Relaxed structures from a DFT study of Si on B's site next to interstitial H in BN (F-43m)

They can include metastable forms, forms that only their symmetry keeps from distorting, and reference structures, such as a clean host or a free molecule. Many lattices were held, and may come from another functional. Learned potentials proposed many of the starting structures, and made any amorphous part.

A supercell with the defect (47 B, 1 H, 48 N and 1 Si atoms), relaxed in r2SCAN:
97
Lattice="7.2196 -3.6098 3.6098 7.2196 -1.8049 -5.4147 0 9.0245 -1.8049" pbc="T T T"
N 8.126 4.514 -6.315
N 6.318 6.319 -6.317
B 7.223 1.8 -5.42
B 9.036 3.611 -5.425
B 7.221 5.417 -5.415
B 5.412 7.233 -5.427
N 8.12 -0.91 -4.511
N 6.324 0.888 -4.527
N 9.906 0.897 -4.487
N 8.15 2.707 -4.538
N 11.729 2.713 -4.501
N 6.321 4.516 -4.514
N 9.932 4.515 -4.513
N 4.511 6.347 -4.539
B 10.83 -3.605 -3.604
B 9.022 -1.807 -3.609
B 7.22 -0.007 -3.613
B 10.823 -0.009 -3.597
B 5.416 1.796 -3.62
B 9.022 1.798 -3.605
B 12.633 1.808 -3.603
B 7.279 3.608 -3.644
B 10.827 3.617 -3.607
B 14.435 3.61 -3.608
B 9.033 5.423 -3.61
B 5.411 5.477 -3.645
B 3.602 7.233 -3.614
N 6.484 2.635 -2.781
N 4.444 4.681 -2.785
N 8.126 -2.707 -2.707
N 11.736 -2.716 -2.705
N 6.321 -0.905 -2.71
N 9.927 -0.911 -2.707
N 13.545 -0.905 -2.709
N 4.514 0.851 -2.705
N 8.14 0.876 -2.706
N 11.732 0.907 -2.711
H 4.518 2.713 -2.703
N 9.924 2.711 -2.709
N 8.136 4.52 -2.712
N 2.685 6.345 -2.707
N 6.324 6.331 -2.712
Si 5.335 3.53 -1.886
B 12.635 -3.611 -1.806
B 7.225 -1.798 -1.809
B 10.833 -1.807 -1.815
B 5.413 -0.013 -1.805
B 9.028 -0.009 -1.809
B 12.635 0 -1.819
B 3.598 1.792 -1.802
B 7.273 1.772 -1.807
B 10.823 1.811 -1.812
B 1.793 3.609 -1.807
B 9.027 3.612 -1.804
B 7.234 5.432 -1.81
B 3.583 5.473 -1.813
B 1.794 7.231 -1.801
N 11.737 -0.9 -0.955
N 11.732 -4.509 -0.91
N 9.933 -2.703 -0.901
N 4.512 -0.906 -0.896
N 8.122 -0.902 -0.906
N 2.691 0.884 -0.895
N 6.317 0.902 -0.899
N 9.915 0.908 -0.918
N 0.901 2.704 -0.901
N 8.129 2.706 -0.897
N 2.717 4.513 -0.909
N 6.349 4.544 -0.871
N 9.921 4.513 -0.903
N 4.512 6.329 -0.897
N 4.441 2.631 -0.736
B 10.829 -3.618 0
B 5.416 -1.797 0.003
B 9.014 -1.8 0
B 3.603 -0.009 0.008
B 7.221 0 0.001
B 10.821 0.004 -0.013
B 1.795 1.797 0.004
B 9.021 1.809 0.001
B 7.231 3.606 0.018
B 5.41 5.431 0.016
B 5.408 1.771 0.062
B 3.579 3.604 0.056
N 8.123 -2.706 0.901
N 2.705 -0.905 0.908
N 6.322 -0.903 0.905
N 9.879 -0.901 0.903
N 4.512 0.874 0.932
N 8.121 0.908 0.903
N 6.321 2.704 0.917
N 8.117 4.513 0.909
B 9.017 -3.613 1.808
B 7.219 -1.805 1.805
B 5.415 -0.013 1.818
B 7.225 1.804 1.811
N 6.316 -2.705 2.71

A supercell with the defect (47 B, 1 H, 48 N and 1 Si atoms), relaxed in HSE06:
97
Lattice="7.2196 -3.6098 3.6098 7.2196 -1.8049 -5.4147 0 9.0245 -1.8049" pbc="T T T"
N 8.125 4.514 -6.315
N 6.318 6.319 -6.317
B 7.224 1.8 -5.42
B 9.036 3.611 -5.425
B 7.221 5.417 -5.415
B 5.412 7.233 -5.427
N 8.12 -0.91 -4.511
N 6.324 0.888 -4.527
N 9.906 0.897 -4.487
N 8.151 2.707 -4.538
N 11.729 2.713 -4.502
N 6.32 4.516 -4.514
N 9.932 4.515 -4.513
N 4.51 6.348 -4.54
B 10.83 -3.605 -3.604
B 9.023 -1.807 -3.609
B 7.22 -0.007 -3.613
B 10.824 -0.009 -3.597
B 5.418 1.795 -3.62
B 9.021 1.798 -3.604
B 12.633 1.808 -3.603
B 7.279 3.609 -3.644
B 10.827 3.617 -3.607
B 14.435 3.61 -3.608
B 9.033 5.423 -3.61
B 5.411 5.477 -3.645
B 3.602 7.233 -3.614
N 6.484 2.633 -2.784
N 4.442 4.681 -2.787
N 8.126 -2.707 -2.707
N 11.736 -2.716 -2.705
N 6.321 -0.905 -2.71
N 9.927 -0.912 -2.707
N 13.545 -0.905 -2.709
N 4.514 0.852 -2.704
N 8.14 0.875 -2.706
N 11.732 0.907 -2.711
H 4.518 2.714 -2.703
N 9.924 2.711 -2.71
N 8.136 4.52 -2.712
N 2.685 6.345 -2.707
N 6.324 6.331 -2.712
Si 5.334 3.53 -1.886
B 12.635 -3.611 -1.807
B 7.225 -1.798 -1.809
B 10.833 -1.807 -1.815
B 5.413 -0.013 -1.804
B 9.029 -0.01 -1.809
B 12.636 0 -1.819
B 3.597 1.791 -1.8
B 7.273 1.771 -1.807
B 10.824 1.811 -1.812
B 1.793 3.609 -1.807
B 9.026 3.612 -1.804
B 7.234 5.432 -1.81
B 3.582 5.474 -1.812
B 1.794 7.231 -1.801
N 11.737 -0.9 -0.953
N 11.732 -4.509 -0.91
N 9.933 -2.703 -0.901
N 4.512 -0.906 -0.897
N 8.122 -0.902 -0.906
N 2.69 0.884 -0.895
N 6.317 0.902 -0.899
N 9.914 0.908 -0.918
N 0.902 2.704 -0.901
N 8.129 2.706 -0.898
N 2.717 4.513 -0.909
N 6.35 4.545 -0.87
N 9.921 4.513 -0.903
N 4.512 6.329 -0.897
N 4.438 2.628 -0.736
B 10.829 -3.618 0
B 5.416 -1.798 0.003
B 9.014 -1.801 0
B 3.603 -0.009 0.008
B 7.221 0 0.001
B 10.821 0.005 -0.014
B 1.795 1.797 0.004
B 9.022 1.809 0.001
B 7.231 3.606 0.018
B 5.41 5.431 0.016
B 5.409 1.77 0.062
B 3.579 3.604 0.057
N 8.123 -2.706 0.901
N 2.705 -0.905 0.908
N 6.321 -0.903 0.905
N 9.881 -0.9 0.904
N 4.512 0.874 0.933
N 8.121 0.908 0.903
N 6.321 2.704 0.917
N 8.117 4.513 0.91
B 9.017 -3.613 1.808
B 7.22 -1.805 1.805
B 5.416 -0.013 1.818
B 7.225 1.804 1.811
N 6.316 -2.705 2.71

A supercell with the defect (47 B, 1 H, 48 N and 1 Si atoms), relaxed in PBEsol:
97
Lattice="7.2196 -3.6098 3.6098 7.2196 -1.8049 -5.4147 0 9.0245 -1.8049" pbc="T T T"
N 8.126 4.514 -6.315
N 6.318 6.319 -6.317
B 7.224 1.8 -5.42
B 9.036 3.611 -5.426
B 7.222 5.418 -5.415
B 5.412 7.233 -5.428
N 8.12 -0.91 -4.511
N 6.325 0.888 -4.527
N 9.906 0.896 -4.487
N 8.151 2.707 -4.539
N 11.73 2.713 -4.502
N 6.32 4.516 -4.514
N 9.932 4.515 -4.514
N 4.51 6.348 -4.54
B 10.83 -3.605 -3.604
B 9.022 -1.807 -3.609
B 7.22 -0.007 -3.613
B 10.824 -0.009 -3.598
B 5.416 1.796 -3.62
B 9.02 1.799 -3.604
B 12.632 1.808 -3.603
B 7.279 3.61 -3.645
B 10.827 3.617 -3.607
B 9.033 5.423 -3.61
B 5.412 5.478 -3.647
B 3.602 7.232 -3.614
N 6.486 2.631 -2.786
N 4.44 4.683 -2.789
N 8.126 -2.707 -2.707
N 11.736 -2.717 -2.704
N 6.321 -0.905 -2.71
N 9.927 -0.912 -2.707
N 13.545 -0.905 -2.709
N 4.514 0.851 -2.704
N 8.14 0.874 -2.706
N 11.731 0.907 -2.711
H 4.511 2.706 -2.712
N 9.923 2.711 -2.71
N 8.135 4.52 -2.712
N 2.684 6.345 -2.707
N 6.324 6.331 -2.711
Si 5.339 3.535 -1.881
B 14.435 -5.414 -1.803
B 12.635 -3.611 -1.806
B 7.225 -1.798 -1.809
B 10.833 -1.807 -1.816
B 5.413 -0.014 -1.804
B 9.028 -0.01 -1.809
B 12.636 0.001 -1.819
B 3.597 1.791 -1.801
B 7.273 1.77 -1.805
B 10.823 1.812 -1.813
B 1.792 3.61 -1.807
B 9.026 3.612 -1.804
B 7.236 5.433 -1.81
B 3.582 5.474 -1.811
B 1.794 7.232 -1.8
N 11.737 -0.9 -0.955
N 11.732 -4.509 -0.911
N 9.933 -2.703 -0.901
N 4.512 -0.906 -0.896
N 8.122 -0.902 -0.906
N 2.69 0.884 -0.895
N 6.317 0.901 -0.899
N 9.914 0.908 -0.919
N 0.902 2.704 -0.901
N 8.129 2.707 -0.897
N 2.717 4.513 -0.909
N 6.354 4.55 -0.865
N 9.92 4.513 -0.903
N 4.513 6.328 -0.897
N 4.437 2.626 -0.734
B 10.828 -3.619 -0.001
B 5.416 -1.798 0.003
B 9.014 -1.801 0
B 3.604 -0.009 0.008
B 7.222 -0.001 0.002
B 10.821 0.004 -0.013
B 1.795 1.798 0.005
B 9.021 1.809 0.001
B 7.232 3.605 0.019
B 5.409 5.432 0.017
B 5.41 1.769 0.062
B 3.578 3.605 0.056
N 8.124 -2.705 0.901
N 2.706 -0.905 0.909
N 6.322 -0.903 0.905
N 9.88 -0.9 0.903
N 4.512 0.873 0.933
N 8.121 0.908 0.903
N 6.321 2.704 0.916
N 8.118 4.514 0.911
B 9.017 -3.613 1.808
B 7.22 -1.805 1.806
B 5.416 -0.014 1.819
B 7.225 1.805 1.811
N 6.316 -2.704 2.711

A supercell with the defect (47 B, 1 H, 48 N and 1 Si atoms), relaxed in RPBE:
97
Lattice="7.2196 -3.6098 3.6098 7.2196 -1.8049 -5.4147 0 9.0245 -1.8049" pbc="T T T"
N 8.125 4.514 -6.315
N 6.318 6.319 -6.317
B 7.223 1.8 -5.42
B 9.036 3.611 -5.426
B 7.221 5.418 -5.415
B 5.412 7.233 -5.428
N 8.12 -0.91 -4.511
N 6.324 0.888 -4.526
N 9.906 0.896 -4.487
N 8.151 2.707 -4.539
N 11.73 2.713 -4.502
N 6.32 4.516 -4.514
N 9.932 4.515 -4.513
N 4.51 6.348 -4.54
B 10.83 -3.605 -3.604
B 9.022 -1.807 -3.609
B 7.22 -0.007 -3.613
B 10.824 -0.008 -3.597
B 5.415 1.796 -3.619
B 9.02 1.799 -3.604
B 12.633 1.808 -3.603
B 7.279 3.61 -3.645
B 10.827 3.617 -3.607
B 9.033 5.424 -3.61
B 5.412 5.477 -3.646
B 3.602 7.233 -3.614
N 6.486 2.632 -2.785
N 4.441 4.682 -2.788
N 8.126 -2.707 -2.707
N 11.736 -2.717 -2.704
N 6.321 -0.905 -2.71
N 9.927 -0.912 -2.707
N 13.545 -0.905 -2.709
N 4.514 0.851 -2.704
N 8.14 0.875 -2.706
N 11.731 0.907 -2.711
H 4.514 2.709 -2.708
N 9.923 2.711 -2.71
N 8.135 4.52 -2.712
N 2.684 6.345 -2.707
N 6.324 6.331 -2.711
Si 5.337 3.533 -1.883
B 14.435 -5.414 -1.803
B 12.635 -3.611 -1.806
B 7.225 -1.798 -1.809
B 10.833 -1.807 -1.816
B 5.413 -0.014 -1.804
B 9.029 -0.01 -1.809
B 12.636 0 -1.819
B 3.598 1.792 -1.802
B 7.273 1.77 -1.805
B 10.823 1.811 -1.812
B 1.793 3.609 -1.807
B 9.026 3.612 -1.804
B 7.235 5.432 -1.81
B 3.582 5.473 -1.811
B 1.794 7.232 -1.801
N 11.737 -0.9 -0.955
N 11.732 -4.509 -0.911
N 9.933 -2.703 -0.901
N 4.512 -0.906 -0.896
N 8.122 -0.902 -0.906
N 2.691 0.884 -0.895
N 6.317 0.902 -0.899
N 9.914 0.908 -0.918
N 0.902 2.704 -0.901
N 8.129 2.707 -0.897
N 2.717 4.513 -0.909
N 6.352 4.548 -0.867
N 9.92 4.513 -0.903
N 4.513 6.328 -0.897
N 4.437 2.627 -0.735
B 10.828 -3.618 -0.001
B 5.416 -1.798 0.003
B 9.014 -1.801 0
B 3.604 -0.009 0.008
B 7.222 0 0.002
B 10.822 0.003 -0.012
B 1.795 1.798 0.004
B 9.022 1.809 0.001
B 7.231 3.605 0.019
B 5.409 5.432 0.016
B 5.41 1.77 0.062
B 3.578 3.605 0.056
N 8.124 -2.706 0.901
N 2.706 -0.905 0.908
N 6.322 -0.903 0.905
N 9.88 -0.9 0.903
N 4.512 0.873 0.933
N 8.121 0.908 0.903
N 6.321 2.704 0.916
N 8.117 4.514 0.91
B 9.017 -3.613 1.808
B 7.22 -1.805 1.806
B 5.416 -0.013 1.819
B 7.225 1.805 1.811
N 6.316 -2.704 2.711
